PBEsol gives FrAgSnCl4F2 (space group C2) (remark: doubtful: the cell and its end members may not have kept one structure) an enthalpy of mixing ΔH_mix from the P312 end members FrAgSnF6 and FrAgSnCl6 of -23.91 meV atom⁻¹.